Computed values

formula; symmetry; system; method; remark; isotropic ¹¹⁵In hyperfine coupling a [MHz]; axial ¹¹⁵In hyperfine coupling b (A∥ = a + 2b) [MHz]
cubic In2O3; -; N_i defect, charge 0, spin 1/2, about C1 symmetry, nucleus: In with 5 O at 2.12 to 2.24 Å and 1 N at 2.16 Å, 2.16 Å from the atom with the most spin; hybrid DFT (HSE06); the isotropic part lacks core polarization; -50.7; 6.48
InGaZnO4; P2/m; F_i–Sn_Ga center, Ga and Zn ordered in rows, charge +1, spin 1/2, about Cs symmetry, nucleus: In with 6 O at 2.16 to 2.26 Å, 5.15 Å from the atom with the most spin; PBEsol on HSE06 geometries; the isotropic part lacks core polarization; -10.2; 0.15
zinc-blende InP; F-43m; vacancy of P, charge 0, spin 1/2, about D2d symmetry, nucleus: In with 3 P at 2.57 to 2.65 Å, with the most spin, mean of 4 alike; hybrid DFT (HSE06); "this charge is never the stable one; a mean over unlike nuclei or directions; the isotropic part lacks core polarization"; 937; 36.4